Calculated properties

Tetrakis(dimethylamido)hafnium adsorbed on a full inhibitor layer of aniline (bound by aniline → C6H6N* + ½ H2; 3.7 per nm²) on bare Cu(110) (1.08 nm² cell) was studied in r²SCAN+rVV10, where its closest Hf···H contact, Hf of the molecule to H of an inhibitor equals 3.21 angstrom, its height of the precursor's Hf relative to the undisturbed layer's topmost non-H atom equals 2.2 angstrom and its Bader charge of the adsorbate equals 0.01 e.

Within r²SCAN+rVV10, HfCl4 adsorbed on a full inhibitor layer of butanethiol (bound by BuSH → C4H9S* + ½ H2; 7.0 per nm²) on bare Rh(111) (0.99 nm² cell) (remark: r2SCAN+rVV10's magnetism here may be an artefact) is found to have a closest Hf···H contact, Hf of the molecule to H of an inhibitor of 2.94 angstrom, a height of the precursor's Hf relative to the undisturbed layer's topmost non-H atom of 3.7 angstrom and a Bader charge of the adsorbate of -0.01 e.